Calculations on N on O's site in amorphous InGaZnO4 of low density (4.75 g/cm³) (at an O site originally bonded to Zn at 2.06 Å, In at 2.07 Å, In at 2.09 Å) with HSE06 (relaxed in HSE06) (remark: a learned potential made the glass; not checked against measurements, and a related check on crystals missed; one site in one model) yield a (0/+) level's depth below the conduction band minimum of 1.09 eV, a (−/0) level's depth below the conduction band minimum of 0.69 eV, a (−/+) level relative to the valence band maximum of 1.42 eV, a (0/+) level relative to the valence band maximum of 1.22 eV and a (−/0) level relative to the valence band maximum of 1.62 eV.